DFT results

the reaction CH3C(O)CHCCHCH* → CH3C(O)CHCCHC* + H* on Ir(111) | harmonic transition-state theory on rev-vdW-DF2 (remark: this method missed its lab check on barriers) | log10 of the forward rate constant in s⁻¹ (200 °C): 8.6 | log10 of the forward rate constant in s⁻¹ (300 °C): 9.4 | log10 of the forward rate constant in s⁻¹ (400 °C): 9.9 | log10 of the backward rate constant in s⁻¹ (300 °C, per site at unit coverages): 8.7
InGaZnO4 in the amorphous phase, O atom (bonded to 1 In and 2 Ga; 2.72 Å from the defect) at an O vacancy (charge +2; the missing O was bonded to 2 In and 1 Ga; nearest metals Ga at 2.1 Å, In at 2.5 Å, In at 2.5 Å, Ga at 2.6 Å and Ga at 3.3 Å) | HSE06 on r²SCAN geometries (remark: such values missed their lab check; a learned potential made the glass) | quadrupole coupling C_Q of ¹⁷O: 5.56 MHz
unmodified TiN (100) surface, ordered monolayer of the phosphonic acid C12H27O3P (R-PO(OH)2 → RPO3* + H2, R = dodecyl), molecular coverage 3.2 nm⁻², 2 per periodic cell | optB88-vdW on rev-vdW-DF2 geometries (remark: not checked against measurements; noisy by about 0.05 eV) | work function of the uncoated surface: 3.19 eV
[Zr(OH)3(H2O)3]⁺ cation in water, S = 0 state in a distorted octahedral environment | B3LYP-D4/C-PCM with no outer waters | O-H bond length of the most positive H: 0.971 Å | zero-point energy: 281.1 kJ/mol | coordination number of Zr: 6